formula & space group & functional & result \\
\hline
BaAg6As2 & P4/mmm & r2SCAN meta-GGA & enthalpy of formation -0.31 eV/atom \\
hexagonal intermetallic SrPdCu4 & P-6m2, hexagonal & r2SCAN meta-GGA & elastic tensor component C11 138 GPa; elastic tensor component C12 70.2 GPa; elastic tensor component C13 77.5 GPa; elastic tensor component C33 187 GPa; elastic tensor component C44 43.9 GPa \\